Computed values

1. HfZrO₄ in Pc, #7, aluminum–lanthanum complex (Al_{Zr}–La_{Hf}), polar orthorhombic phase, Hf and Zr in alternate (001) planes, charge -1, spin 1/2, about C1 symmetry, nucleus: Hf with 7 O at 2.05 to 2.20 Å, 3.27 Å from the atom with the most spin: r2SCAN on HSE06 geometries (remark: this charge is never the stable one; the isotropic part lacks core polarization) isotropic ¹⁷⁷Hf hyperfine coupling a -10.0 MHz, axial ¹⁷⁷Hf hyperfine coupling b (A∥ = a + 2b) -0.35 MHz
2. monoclinic HfO₂ in P2₁/c, #14, niobium–strontium complex (Nb_{Hf}–Sr_{Hf}), charge 0, spin 1/2, about C1 symmetry, nucleus: Hf with 7 O at 2.03 to 2.28 Å, 3.89 Å from the atom with the most spin: HSE06 (remark: this charge is never the stable one; the isotropic part lacks core polarization) isotropic ¹⁷⁷Hf hyperfine coupling a 6.16 MHz, axial ¹⁷⁷Hf hyperfine coupling b (A∥ = a + 2b) 3.05 MHz